DFT results

* AlN(101̄0) surface passivated with one fluorine atom on every top-layer aluminum and one hydrogen atom on every top-layer nitrogen, etch step *Al + *NH + HF(g) + H2O(g) → *Al-F + *NH-H + H2O(g) (HF splitting its H-F bond over Al and NH, with H2O as the proton's relay), 0.93 nm² supercell: r²SCAN+rVV10 (remark: the saddle covers only a later part of the step) Al-F distance at the transition state (a bond that the reaction forms) 1.85 Å, O-H distance at the transition state (a bond that the reaction forms) 0.97 Å, N-H distance at the transition state (a bond that the reaction forms) 1.20 Å, scissile F–H bond length in the transition structure 2.70 Å, scissile O–H bond length in the transition structure 1.38 Å, lower bound on the imaginary frequency of the transition state 274 cm⁻¹